Simulation summary

compound & symmetry & theory & energy at which direct absorption first reaches 1 per micrometre [eV] & theoretical absorption onset relative to the band gap [eV] & energy at which direct absorption first reaches 10 per micrometre [eV] & direct-transition absorption coefficient α(589 nm) [per μm] & maximum theoretical PV efficiency for a 0.5-micrometer-thick absorber (direct absorption only) [%] \\
\hline
SrCdCl4 & I41/a & r2SCAN+rVV10 shifted to the HSE06 gap & 5.45 & 0.02 & 5.98 & 0.00 & 0.0 \\
TaVO5 & #14 & r2SCAN shifted to the HSE06 gap & 4.01 & 0.40 & 4.34 & 0.00 & 0.2 \\